compound & case & theory & remark & result \\
\hline
Sb adatom on a freestanding 2H-MoTe$_2$ monolayer & - & rev-vdW-DF2 & such values missed their lab check & (1+/0) charge transition level above the VBM 0.09 eV; (1+/0) charge transition level below the CBM 1.02 eV; position of the +1/0 defect transition level relative to E$_{vac}$ -4.99 eV; (0/1−) charge transition level above the VBM 1.01 eV; (0/1−) charge transition level below the CBM 0.10 eV; position of the 0/-1 defect transition level relative to E$_{vac}$ -4.07 eV \\
2H-WS$_2$ & rhodium at the tungsten position (RhW), dopant-favourable growth limit, (Δμ_Rh, Δμ_W) = (-1.17, -2.15) eV with respect to the elements & r2SCAN+rVV10 with HSE06 band edges & the defect may not keep this charge in a larger cell; not checked against measurements & formation energy in the +3 charge state with the Fermi level at the valence band maximum 3.56 eV; formation energy in the +2 charge state with the Fermi level at the valence band maximum 3.00 eV \\
surface reaction CH$_2$CH_ads → CH$_2$_ads + CH_ads over Ir(111) & - & rev-vdW-DF2 & - & breaking C–C bond length in the transition state 2.01 Å; absolute value of the transition-state imaginary frequency, frozen slab 264 1/cm; net QTAIM charge on the adsorbate in the transition state -0.29 e; zero-point energy correction to the forward activation energy -0.09 eV \\
wurtzite ZnO with Na on 4.17% of the cation sites and Y on 4.17% of the cation sites & stress-free, one quasi-random Zn44Na2Y2O48 cell & LDA & the same calculation in r2SCAN+rVV10 missed its lab check & high-frequency dielectric constant perpendicular to the c axis 4.78; high-frequency dielectric constant parallel to the c axis 4.84 \\
otherwise H-covered Si(001)-2×1 & reaction SnCl2(g) → SnCl2* (addition to dangling bonds; the Sn atom bridges the two sites) at the two atoms of one dimer (bare Ge and bare Ge), 2.36 nm² cell & r2SCAN+rVV10 & - & length of the new Sn-Ge bond in the product (shorter of two) 2.63 Å; length of the new Sn-Ge bond in the product (longer of two) 2.64 Å \\
interstitial O at the Σ3 (112)[1-10] symmetric tilt grain boundary in fluorite CoSi2 & solute coverage 0.96 atoms/nm² & PBEsol + Landauer transport & the same calculation in r2SCAN missed its lab check on pure metals' clean boundaries; may not be converged & ΔRA relative to the clean boundary 0.19 fΩ m²; RA 1.79 fΩ m²; average electron reflection coefficient 59.4 %; Landauer conductance per unit area 0.3317 ×10¹⁵ S/m² \\
amorphous phase of In-Ga-Zn-O with 1:3:6 cation stoichiometry & In atom (neighbours O at 2.15, 2.18, 2.18, 2.18, 2.27 and 2.42 Å; nearest metal Zn at 3.14 Å; 2.69 Å from the defect) at interstitial H (charge +1; as a hydroxyl; nearest metals Zn at 2.5 Å, Zn at 2.7 Å, In at 2.7 Å, Zn at 2.7 Å and Ga at 2.8 Å) & r2SCAN & not checked against measurements; a learned potential made the glass; includes a lasting rearrangement of the glass; without the cell's charged background, about 0.2 eV higher per unit of positive charge; with the core hole its sign may differ & initial-state chemical shift of the In 1s binding energy from its mean in the defect-free film 0.67 eV; initial-state In 1s core-level binding energy shift relative to the same atom in the defect-free structure 0.45 eV \\
(101)-oriented α-cristobalite SiO$_2$ with a single-silanol surface concentration of 4.9 × 10¹⁴ cm⁻² & C atom (bonded to 2 H, O and C; one of 4 alike) of intact adsorbed Ti(OEt)4, coverage = 0.61/nm2 & HSE06 ΔSCF on r2SCAN+rVV10 geometries & its lab check passed, but had no case like this & E$_B$(C 1s) (adsorbate-free surface E$_{vac}$ = 0, calibrated to one experimental line) 291.49 eV \\
gas-phase dissociation ScHEt2⁻ (rearranged) → ScEt2 + H⁻ & - & ωB97M-V//ωB97X-D3(BJ) & not checked against measurements & energy change on dissociation at 0 K 2.88 eV \\
bare W(100) & one impact of a neutral 8 eV He atom, incident along the normal, on a line that passes 0.55 Å from W at the top and 1.49 Å from W 1.5 Å below the top, slab at 0 K, depths below the host's highest atom, negative above it & r2SCAN molecular dynamics & one trajectory, not a mean & kinetic energy of the impinging particle at a simulation time of 0.7 fs 7.97 eV; kinetic energy of the impinging particle at a simulation time of 4 fs 7.90 eV; kinetic energy of the impinging particle at a simulation time of 7.3 fs 7.74 eV; kinetic energy of the impinging particle at a simulation time of 10.7 fs 6.72 eV; kinetic energy of the impinging particle at a simulation time of 14.4 fs 1.11 eV; kinetic energy of the impinging particle at a simulation time of 16.5 fs 4.64 eV \\
surface obtained from bare a-Al$_2$O$_3$ by exchanging 5.4 O per nm² for 2 Cl apiece & A = 1.11 nm² per surface cell & RPBE//r2SCAN+rVV10 & a rebuilt layer, which a real surface needn't reach; one patch of a glass that a learned potential made & change in vacuum level on surface modification, aligned to the potential in the slab interior 1.26 eV \\
InMe3 adsorbed on bare cubic TaN(100), distorted & molecular adsorption, coverage 0.65 nm⁻² & RPA@PBEsol//r2SCAN+rVV10 & not checked against measurements; the thin slab distorts; the surface is metastable, as it has a lower form; at best metastable, as a reacted form is lower in r2SCAN+rVV10 & E$_{ad}$ (negative values indicate attraction to the surface) -1.31 eV \\
amorphous HfO2 with 6.7 OH per nm² & Cl atom (bonded to Zr; accepting 2 H bonds from O) of intact adsorbed ZrCl4, coverage 0.84 per nm² & r2SCAN ΔSCF on r2SCAN+rVV10 geometries & its lab check passed, but had no case like this; one small patch, and a learned potential made the glass; a bond of the surface opens & E$_B$(Cl 2p3/2) (adsorbate-free surface E$_{vac}$ = 0, calibrated to one experimental line) 203.42 eV \\
gas-phase dissociative electron attachment e⁻ + GaH3(py) → GaH2(py)⁻ + H & py: pyridine & ωB97M-V//ωB97X-D3(BJ) & not checked against measurements; a ground state's spin is unsure; spin-contaminated & reaction threshold energy from thermochemistry at 0 K 2.83 eV \\
amorphous phase of Zr$_2$Al$_2$O$_7$ & reaction Al-O + NH3 → Al-NH2 + H-O of one molecule with one Al-O bond, for one 1.83 Å Al–O bond chosen for a low-energy transition state, attacked Al bonded to 5 O, leaving O bonded to 2 Al and 1 Zr at 111° and 127° to that bond & rev-vdW-DF2 on r2SCAN+rVV10 geometries & not checked against measurements; a learned potential made the glass; the search is unsure in glasses with a metal & ΔE(free molecule + empty glass → pre-reaction complex) -0.12 eV \\
Si-for-Zr substitution in a metal-insulator-metal structure of orthorhombic Hf$_{0.5}$Zr$_{0.5}$O$_2$ with TiN(111) contacts & interface 1, 2.1 Å from the electrode's outermost plane, site with 6 O neighbours, 6.3×10¹³ per cm² & r2SCAN & one site in one model; the defect moves or rebonds away from this site; includes another atom's leaving its site; includes a wider rearrangement of the stack; far spins add noise; not checked against measurements & formation energy ΔE$_{form}$ at μ$_e$ = electrode Fermi energy (reference phases: Si and HCP Zr) 1.28 eV \\
amorphous phase of In-Ga-Zn-O with 5:1:3 cation stoichiometry & O atom (bonded to 1 In and 3 Zn; 3.41 Å from the defect) at an O vacancy (charge 0; the missing O was bonded to 1 Ga and 2 Zn; nearest metals Ga at 1.6 Å, Zn at 1.7 Å, Zn at 1.7 Å, Zn at 3.0 Å and Zn at 3.2 Å) & r2SCAN & such values missed their lab check; a learned potential made the glass & C_Q(¹⁷O) -4.68 MHz; η$_Q$ 0.78 \\
H interstitial at the Σ9 [1-10](114) symmetrical tilt boundary in bcc Mo & coverage of 1 H per 0.21 nm² of grain boundary, loaded in tension perpendicular to the boundary at 0 K without Poisson contraction, 36-site bicrystal supercell with a smallest lateral dimension of 4.5 Å and boundaries separated by 14 Å, strain referenced to the pristine bicrystal's length & r2SCAN & - & distance between the H-Mo neighbours that the load stretches most (at the highest stress) 3.24 Å; radius of the largest void, to the nearest nucleus (at the highest stress) 2.5 Å; largest lateral slip between neighbouring atoms (at the highest stress) 0.4 Å \\
the gas-phase ion-pair formation e⁻ + SbF2Cl → SbFCl⁺ + F⁻ + e⁻ & - & r2SCAN-D4//ωB97X-D3(BJ) & not checked against measurements & reaction threshold energy from thermochemistry at 0 K 10.01 eV \\
Si & silicon vacancy adjacent to a fluorine interstitial (Va$_{Si}$–F$_{i}$), charge 0, spin 1/2, about Cs symmetry, nucleus: Si with 4 Si at 2.36 Å, 5.85 Å from the atom with the most spin, mean of 2 alike & PBEsol on HSE06 geometries & the isotropic part lacks core polarization & ²⁹Si isotropic hyperfine coupling constant -19.8 MHz; anisotropic part b of the silicon-29 hyperfine interaction (where A∥ = a + 2b) -2.03 MHz \\
Al-substituted rutile TiO$_2$ (8-f.u. supercell, 2 Al_Ti, 1 oxygen vacancy) & stress-free monoclinic Cm structure, one SQS configuration, indexed on the ideal rutile cell with a ≤ b & PBEsol & the same calculation in r2SCAN+rVV10 missed its lab check; undoped rutile TiO2 comes out much too soft & soft phonon frequency for polarization along a 83 1/cm; ω$_{soft}$ (E ∥ b) 83 1/cm; soft TO mode frequency for E ∥ c 184 1/cm; Δε$_{soft}$/ε$_{ion}$ along a 0.14; proportion of the ionic dielectric response along b arising from the soft phonon 0.14; relative contribution of the soft mode to the lattice dielectric constant along c 0.16 \\
O vacancy near the amorphous-Al$_2$O$_3$/bixbyite-In$_2$O$_3$(001) interface & 7.2 Å into the bixbyite In2O3 from interface 2, total charge 0, reaction: the O vacancy + H2 → 2 H on its cations & HSE06 + transition-state theory with a kT/h prefactor & one path at one site in one model; an end point may not be fully relaxed; not checked against measurements & common logarithm of the zero-point-corrected back-reaction rate in s⁻¹ at 125 °C -3.5; common logarithm of the zero-point-corrected back-reaction rate in s⁻¹ at 400 °C 3.4 \\
InGaZnO$_4$ (amorphous) & In atom (bonded to 5 O; 2.20 Å from the defect) at an O vacancy (charge +2; the missing O was bonded to 2 In and 2 Zn; nearest metals Zn at 2.0 Å, In at 2.2 Å, In at 2.5 Å, Zn at 2.6 Å and Ga at 3.1 Å) & LAK on r2SCAN geometries & such values missed their lab check, which had only other elements; a learned potential made the glass; includes a lasting rearrangement of the glass & indium-115 quadrupolar coupling C_Q 267 MHz \\
an adatom of O on the Se face on free-standing monolayer MoSSe (Janus 2H) & - & r2SCAN+rVV10 & not checked against measurements & uncharged-defect formation energy (μ from O$_2$ gas) 0.33 eV \\
In-doped wurtzite Al$_{0.83}$Sc$_{0.17}$N with In on 12.5% of cation sites & stress-free, one Al$_{34}$Sc$_8$In$_6$N$_{48}$ SQS, most favourable unconstrained ferroelectric reversal path identified in a cell of 48 f.u. & HSE06 on r2SCAN+rVV10 geometries & not checked against measurements & ferroelectric switching energy barrier 71.7 meV per formula unit \\
parallel-plate capacitor of wurtzite-type Zn$_{0.67}$Mg$_{0.33}$O(0001) with both Al(111) plates grounded & 8 cation planes thick, ordered alloy with zigzag chains of the rarer cation, fcc Al strained to fit the film, single domain & r2SCAN+rVV10 & the same calculation in HSE06 missed its lab check; an electrode reconstructed; an interface reacted; carriers spilled into the film in r2SCAN+rVV10, so barriers and fields reflect a pinned band edge, not the interface & electron SBH at the interface on the tail side of the polarization vector -0.30 eV; electron barrier Φ$_e$ at the interface with positive bound polarization charge -0.31 eV; hole barrier height for polarization directed away from the interface 2.44 eV; hole Schottky barrier height with polarization pointing toward the interface 2.45 eV \\
isolated neutral Se–Br atom pair & putative electronic ground state & scalar-relativistic r2SCAN & - & highest occupied molecular orbital (HOMO) energy at r = 0.7 Å -2.71 eV; highest occupied molecular orbital (HOMO) energy at r = 0.8 Å -2.78 eV; highest occupied molecular orbital (HOMO) energy at r = 0.9 Å -2.89 eV; highest occupied molecular orbital (HOMO) energy at r = 1 Å -3.02 eV; highest occupied molecular orbital (HOMO) energy at r = 1.1 Å -3.16 eV; highest occupied molecular orbital (HOMO) energy at r = 1.2 Å -3.33 eV \\
pre-reactive complex of the abstraction SnCl$_2$ + SiH$_3$ → SnCl + SiH$_3$Cl in the gas phase & 2S+1 = 2 & ωB97X-D3(BJ) & - & length of the Sn–Cl bond that is cleaved in the reaction 2.34 Å; Mayer bond index of the Sn-Cl bond that the reaction cleaves 0.98; silicon–chlorine distance for the bond that the reaction forms 3.92 Å; MBO of the Si–Cl bond that forms in the reaction 0.04 \\
clean NiAl(110) surface & Cl atom (bonded to W, and to Al of the surface; one of 4 alike) of intact adsorbed WCl5, coverage = 1.08/nm2 & r2SCAN ΔSCF on r2SCAN+rVV10 geometries & not checked against measurements & initial-state component of the Cl 2p3/2 binding energy shift with respect to Cl bound to H in gaseous HCl, vacuum-referenced by adding the adsorbate-free surface's work function 0.16 eV \\
reaction [Co(H$_2$O)$_6$]²⁺ ⇌ [Co(OH)(H$_2$O)$_5$]⁺ + H⁺ in aqueous solution & - & ωB97M-V/SMD//B3LYP-D4 with no outer waters and a literature proton hydration energy & this method missed its lab check; the method's mean absolute error on like measurements is 4.1 log units & −log₁₀ K$_a$ (T = 25 °C) 8.1; standard free energy of reaction (ΔG°_r, 25 °C) 46.3 kJ/mol \\
AlN(10-10), with one NH2 on each top Al and one H on each top N & band of the N-H stretch of hydrogen-bonded NH bonded to Al and Hf (one mode per cell) at the reacting site after the step N-H* + HfCl4 → N-HfCl3* + HCl, 0.9 nm² cell & r2SCAN+rVV10 & noisy force constants; the product may have lower forms; rough for a hydrogen-bonded group & fundamental frequency in the Morse oscillator model 3002 1/cm \\
bixbyite In$_2$O$_3$ & selenium at the oxygen position (SeO), neutral, defect concentration 1 × 10²⁰ cm⁻³ & r2SCAN + T-matrix and Boltzmann transport & this method missed its lab check & lattice thermal conductivity at 300 K with a boundary scattering length of 20 nm 3.27 W/mK; lattice thermal conductivity at 300 K with a boundary scattering length of 100 nm 5.09 W/mK; lattice thermal conductivity at 300 K with a boundary scattering length of 1000 nm 8.36 W/mK \\